DFT results

Calculations on an O atom (bonded to 1 In, 2 Ga and 1 Zn; 2.71 Å from the defect) at an O vacancy holding one H (charge -1; as H on metal; the missing O was bonded to 1 In, 1 Ga and 2 Zn; nearest metals Ga at 1.7 Å, Zn at 1.9 Å, In at 2.4 Å, Zn at 2.5 Å and Ga at 3.5 Å) in a-InGaZnO4 obtained at a quenching rate of 3 K ps⁻¹ with r2SCAN meta-GGA (remark: such values missed their lab check; a learned potential made the glass; it may ionize in a larger cell; metals trap two of the electrons, and in HSE06 such forms are almost never as stable as charge +1) yield a C_Q(¹⁷O) of -4.17 MHz and a ηQ of 0.43.

Calculations on an O atom (bonded to 2 In and 1 Ga; 2.71 Å from the defect) at interstitial H (charge -1; as H on metal; nearest metals In at 1.8 Å, In at 2.1 Å, Ga at 3.3 Å, Zn at 3.4 Å and In at 3.6 Å) in amorphous In-Ga-Zn oxide (In:Ga:Zn = 2:2:1) with HSE06 on r2SCAN geometries (remark: such values missed their lab check; a learned potential made the glass; usually not the lowest form at this charge) yield a C_Q(¹⁷O) of 5.34 MHz.